First-principles data

Co2MnSe4 (#12), T = 300 K by r²SCAN (remark: metallic, and in good metals electrons carry most of the heat; the lattice part leaves out scattering by electrons, so may be too high) => lattice thermal conductivity 4.1 W/(m K), isotopically pure lattice thermal conductivity 4.2 W/(m K), lattice thermal conductivity in 100 nm grains 3.2 W/(m K), lattice thermal diffusivity 1.9 mm²/s, isochoric heat capacity 2.15 MJ/(m³ K), heat capacity weighted anharmonic linewidth percent of frequency 1.4
Hf3Si2 (#127), T = 600 K by r²SCAN (remark: metallic, and in good metals electrons carry most of the heat; by r2SCAN, their part is 21 W/(m K) at 300 K; the lattice part leaves out scattering by electrons, so may be too high) => lattice thermal conductivity (a) 15 W/(m K), lattice thermal conductivity (b) 15 W/(m K), lattice thermal conductivity (c) 16 W/(m K)
BrOPr (#129), T = 300 K by r2SCAN+rVV10 => lattice thermal conductivity (a) 7.8 W/(m K), lattice thermal conductivity (b) 7.8 W/(m K), lattice thermal conductivity (c) 2.1 W/(m K)
CsDyCdTe3 (Cmcm), at 300 K by r2SCAN+rVV10 => lattice thermal conductivity (a) 1.6 W/(m K), lattice thermal conductivity (b) 0.46 W/(m K), lattice thermal conductivity (c) 1.1 W/(m K)